| crystal | space group | case | functional | remark | result |
|---|---|---|---|---|---|
| rhombohedral ScInO3 | R-3 | Sc vacancy (V_Sc), at the chemical potential limit most favorable to the defect | r²SCAN with HSE06 band edges | further charges may be stable | E_form at the VBM (q = -3) 11.09 eV |
| orthorhombic LaY2TaO7 | Cmcm | (011)-oriented surface, terminated by O over 2 O | r2SCAN meta-GGA | - | calculated surface band gap 3.96 eV |
| trigonal ordered AgIn0.5Ga0.5O2 | P-3m1 | (01-11)-oriented surface, terminated by half a plane of Ga over O | r2SCAN meta-GGA | - | surface energy γ 0.9 J m-2 |
| Nb2P4O15 | P21 | - | r2SCAN meta-GGA | - | enthalpy of formation -2.5 eV/atom |